DFT results

crystal  space group  case  method  remark  substitutional energy [eV]
monoclinic GaB2P3  Cm  arsenic incorporated on the phosphorus sublattice (As_P) (site 2 of 6), on 1 of 12 sublattice sites  AM05  doubtful: it includes the strain energy of another functional's geometry  0.58
rhombohedral Sn6AuCo  R-3  palladium incorporated on the gold sublattice (Pd_Au), on 1 of 4 sublattice sites  r2SCAN+SOC  doubtful: it includes the strain energy of another functional's geometry  -0.25
RuO3  P6322  S substituting for O, 1 in 18  PBEsol  -  0.74
CaAl2Te4  Cccm  Si substituting for Al, 1 in 12  PBEsol+D3  doubtful: it includes the strain energy of another functional's geometry  1.70